Calculated properties

FeB-type titanium monosilicide, +2.25% biaxial strain in the (001) plane by LDA -> electronic density of states near the Fermi level (within about 0.2 eV) 0.324 states/eV per atom